When Li5CuSi2 in P-4m2 is calculated with linear response in r²SCAN, the electron-phonon coupling constant λ is 0.36.
We ran linear response in PBEsol on Ru2BeSi in Fm-3m and found that its electron-phonon coupling constant λ is 0.42.